Calculated properties

compound & space group & functional & DOS near E_F (about ±0.4 eV) [states/eV per atom] \\
\hline
orthorhombic AgNiRu2 & Cmmm & r2SCAN+rVV10 & 1.332 \\